Simulation summary

hexagonal Zr3Si3N8 (P-6, #174); MACE-MPA-0 (machine-learned potential); single-crystal elastic constant C44 19.75 GPa; Poisson's ratio νH in the Hill approximation 0.434
rhombohedral Fe2CoNi2 (R-3m, #166), +1.5% biaxial strain in the (0001) plane; PBEsol; εzz (z normal to the (0001) plane) -0.806 %
tetragonal CsLiCdF4 (P4/mmm, #123); PBE; calculated min. direct gap 3.877 eV
trigonal ordered In0.25Ga0.75Se (P3m1, #156); PBE+D3(BJ); atomic volume 25.6 Å³/atom
trigonal CaCd2As2 (P-3m1, #164), -1.5% biaxial strain in the (0001) plane, other dimensions held; PBE (remark: doubtful: the gap is so narrow that the bands may be inverted); conduction-band effective mass 0.04 m_e
orthorhombic ordered Sc0.25Al0.75N (Pmm2, #25); PBE; minimum optical phonon frequency ω_min at the Γ point (imaginary modes negative) 182.5 cm^-1
tetragonal TiRhCu2Al8 (P422, #89); SevenNet-0 (machine-learned potential) (remark: doubtful: it relaxed to a cell whose proportions differ from the given one's by over 8%; without LO-TO splitting); highest-frequency Γ mode without LO–TO splitting 333 cm^-1
rhombohedral PbSiF6 (R-3, #148), +1% biaxial strain in the (10-10) plane; SevenNet-0 (machine-learned potential); atomic volume 15.9 Å³/atom